| compound | symmetry | system | functional | calculated minimum vertical band gap [eV] |
|---|---|---|---|---|
| AlGa5N6 | No. 8 | at 7.5 GPa | HSE06@PBE | 3.625 |
| half-Heusler TaFeSb | F-43m | +3% uniaxial strain along [110] | GW (G0W0 from PBE) | 0.933 |